Calculated properties

Within PBEsol, Pb$_{3}$CdSn$_{2}$Te$_{4}$Se$_{2}$ (Cmmm, orthorhombic) (remark: doubtful: the cell and its end members may not have kept one structure) is found to have an energy of mixing from Pb3CdSn2Te6 and Pb3CdSn2Se6 in the Cmmm structure of 28.62 meV/atom.